Calculated properties

At the HSE06 hybrid DFT level, ilmenite-type NaNbO3 (R-3) shows a calculated E_gap of 5.7 eV. In experiments on NaNbO3 (Pbcm), the band gap is 3.4 eV (approximate typical value).
According to HSE06 hybrid DFT, BaSrCl2F2 (P4mm) has a calculated E_gap of 6.9 eV.
At the r2SCAN meta-GGA level, Rb2Pt(CN)4 (Imma) shows a calculated E_gap of 2.6 eV.
According to HSE06 hybrid DFT, CoFeN2 (R3m) has a calculated E_gap of 0.6 eV.